First-principles data

compound  space group  theory  E_form [eV/atom]
Zr3VMoC5  Cm  PET-OMat-S (machine-learned potential)  -0.56
Na2YBiO4  P2/m  PBEsol  -2.14
NbWMoS6  P3m1  HSE06+D3(BJ)  -1.10
ScIrTiSi2  C2/m  r2SCAN  -0.96